Simulation summary

1. Ta in Im-3m, randomly placed Ni atoms on Ta sites, 12.0 per 100 lattice sites: DFT (PBEsol) shortest distance from Ni to the nearest Ni 2.67 Å, shortest distance from Ni to the nearest Ta 2.56 Å, shortest distance from Ta to the nearest Ta 2.67 Å